WPt6Ag intermetallic in P4/mmm, tetragonal was studied in r2SCAN, where its unscreened Drude ħω_p equals 3.51 eV, its smallest principal value of unscreened ħω_p equals 2.98 eV, its localised surface plasmon Q factor (−ε1/ε2) for 633 nm light equals 0.10, its solar absorptance αs (opaque) equals 33 %, its visible light transmittance of a 10 nm film equals 9 % and its energy width ΔE of the hyperbolic window equals 0.00 eV.
Within r2SCAN, FeRhPt2 intermetallic in P4/mmm, tetragonal is found to have an unscreened Drude ħω_p of 6.70 eV, a smallest principal value of unscreened ħω_p of 5.11 eV, a localised surface plasmon Q factor (−ε1/ε2) for 633 nm light of 0.37, a solar absorptance αs (opaque) of 29 %, a visible light transmittance of a 10 nm film of 14 % and an energy width ΔE of the hyperbolic window of 0.00 eV.
Within r2SCAN, TbCu2Ge2 (terbium copper germanide) in I4/mmm, tetragonal is found to have an unscreened Drude ħω_p of 4.94 eV, a smallest principal value of unscreened ħω_p of 4.82 eV, a lowest plasmon energy ħω_pl of 16.12 eV, a localised surface plasmon Q factor (−ε1/ε2) for 633 nm light of 0.09, a solar absorptance αs (opaque) of 45 % and a visible light transmittance of a 10 nm film of 30 %.
Within r2SCAN, Zr6Rh2N (zirconium rhodium nitride) in C2/m, monoclinic is found to have an unscreened Drude ħω_p of 2.98 eV, a smallest principal value of unscreened ħω_p of 2.64 eV, a lowest plasmon energy ħω_pl of 14.21 eV, a localised surface plasmon Q factor (−ε1/ε2) for 633 nm light of 0.14, a solar absorptance αs (opaque) of 41 % and a visible light transmittance of a 10 nm film of 23 %.
Hf2PdZn16 intermetallic in R3m, rhombohedral was studied in r2SCAN, where its unscreened Drude ħω_p equals 3.99 eV, its lowest plasmon energy ħω_pl equals 13.41 eV, its solar absorptance αs (opaque) equals 40 %, its visible light transmittance of a 10 nm film equals 20 %, its energy width ΔE of the hyperbolic window equals 0.00 eV and its mean imaginary dielectric constant ε₂ due to interband transitions at wavelengths of 800 to 2500 nm equals 44.
Within r2SCAN, La2Pt2Ag intermetallic in P4/mbm, tetragonal is found to have an unscreened Drude ħω_p of 3.43 eV, a smallest principal value of unscreened ħω_p of 3.38 eV, a lowest plasmon energy ħω_pl of 11.12 eV, a localised surface plasmon Q factor (−ε1/ε2) for 633 nm light of 0.12, a solar absorptance αs (opaque) of 45 % and a visible light transmittance of a 10 nm film of 38 %.
Within r2SCAN, InGa2 intermetallic in Imma, orthorhombic is found to have an unscreened Drude ħω_p of 8.11 eV, a smallest principal value of unscreened ħω_p of 7.90 eV, a lowest plasmon energy ħω_pl of 12.60 eV, a localised surface plasmon Q factor (−ε1/ε2) for 633 nm light of 1.5, a solar absorptance αs (opaque) of 14 % and a visible light transmittance of a 10 nm film of 10 %.
Zr2PdN in Cmcm was studied in r2SCAN, where its unscreened Drude ħω_p equals 3.99 eV, its smallest principal value of unscreened ħω_p equals 3.56 eV, its lowest plasmon energy ħω_pl equals 13.83 eV, its localised surface plasmon Q factor (−ε1/ε2) for 633 nm light equals 0.02, its solar absorptance αs (opaque) equals 45 % and its visible light transmittance of a 10 nm film equals 25 %.
Within r2SCAN, La3NiPd2 intermetallic in P2_1/m, monoclinic is found to have an unscreened Drude ħω_p of 3.09 eV, a smallest principal value of unscreened ħω_p of 2.54 eV, a lowest plasmon energy ħω_pl of 10.58 eV, a localised surface plasmon Q factor (−ε1/ε2) for 633 nm light of 0.16, a solar absorptance αs (opaque) of 43 % and a visible light transmittance of a 10 nm film of 28 %.
Within r2SCAN, Sc2ZrNiCu2Ga3 in Amm2 is found to have an unscreened Drude ħω_p of 3.30 eV, a smallest principal value of unscreened ħω_p of 1.84 eV, a lowest plasmon energy ħω_pl of 14.75 eV, a solar absorptance αs (opaque) of 45 %, a visible light transmittance of a 10 nm film of 21 % and an energy width ΔE of the hyperbolic window of 0.00 eV.
Within r2SCAN, Hf3ZrSi4 in Pm is found to have an unscreened Drude ħω_p of 2.93 eV, a lowest plasmon energy ħω_pl of 18.70 eV, a solar absorptance αs (opaque) of 45 %, a visible light transmittance of a 10 nm film of 27 %, an energy width ΔE of the hyperbolic window of 0.00 eV and a mean imaginary dielectric constant ε₂ due to interband transitions at wavelengths of 800 to 2500 nm of 40.
Sc2Pt2Ag intermetallic in P4/mbm, tetragonal was studied in r2SCAN, where its unscreened Drude ħω_p equals 4.52 eV, its smallest principal value of unscreened ħω_p equals 4.05 eV, its lowest plasmon energy ħω_pl equals 9.88 eV, its localised surface plasmon Q factor (−ε1/ε2) for 633 nm light equals 0.68, its solar absorptance αs (opaque) equals 38 % and its visible light transmittance of a 10 nm film equals 38 %.
Within r2SCAN, Sr3Pd7Al2 intermetallic in R-3m, rhombohedral is found to have an unscreened Drude ħω_p of 3.53 eV, a smallest principal value of unscreened ħω_p of 2.95 eV, a lowest plasmon energy ħω_pl of 7.69 eV, a localised surface plasmon Q factor (−ε1/ε2) for 633 nm light of 0.31, a solar absorptance αs (opaque) of 39 % and a visible light transmittance of a 10 nm film of 30 %.
Ti4GaAs (titanium gallium arsenide) in P4/mcc, tetragonal was studied in r2SCAN, where its unscreened Drude ħω_p equals 2.92 eV, its smallest principal value of unscreened ħω_p equals 2.27 eV, its lowest plasmon energy ħω_pl equals 17.82 eV, its solar absorptance αs (opaque) equals 43 %, its visible light transmittance of a 10 nm film equals 24 % and its energy width ΔE of the hyperbolic window equals 0.00 eV.
Within r2SCAN, TiTaMo6 intermetallic in P4/mmm, tetragonal is found to have an unscreened Drude ħω_p of 7.18 eV, a lowest plasmon energy ħω_pl of 11.08 eV, a localised surface plasmon Q factor (−ε1/ε2) for 633 nm light of 0.09, a solar absorptance αs (opaque) of 33 %, a visible light transmittance of a 10 nm film of 16 % and an energy width ΔE of the hyperbolic window of 0.00 eV.
La2Ni4CuSn3 intermetallic in P-4m2, tetragonal was studied in r2SCAN, where its unscreened Drude ħω_p equals 3.75 eV, its smallest principal value of unscreened ħω_p equals 2.85 eV, its lowest plasmon energy ħω_pl equals 13.20 eV, its localised surface plasmon Q factor (−ε1/ε2) for 633 nm light equals 0.26, its solar absorptance αs (opaque) equals 44 % and its visible light transmittance of a 10 nm film equals 36 %.